Calculated properties

Formula, Space group, System, Theory, Remark, Energy of substitution [eV]
Ag8K2Se3Te3, Pmm2, "La_K center (19-fold site), substitution level 1/4", optB86b-vdW, doubtful: it includes the strain energy of another functional's geometry, -2.01
HLi, Fm-3m, "Mn_Li center, substitution level 1/27", GGA-PBE, -, 1.67
C2SiTi, P3m1, "Sb_Si center (site 1 of 2), substitution level 1/8", DFT-LDA, doubtful: it includes the strain energy of another functional's geometry, 2.86
CaS, R-3m, "Cl substituting for S, under +1.2% of biaxial strain in the (111) plane, 1 in 16", GGA-PBE, -, 0.82
hcp Ti, -, "Ta_Ti center, substitution level 1/36", PET-OMat-S (machine-learned potential), -, 0.28
S3SeSn2, R-3m, "Bi_Se center, substitution level 1/4", r2SCAN+D3(BJ), doubtful, 1.91
CaSi2, C2/m, "Y_Ca center, substitution level 1/12", GGA-PBEsol, -, -0.33
Mg3Zn2O5, R-3m, "Bi substituting for Zn, 1 in 14", r2SCAN+D3(BJ), -, 5.28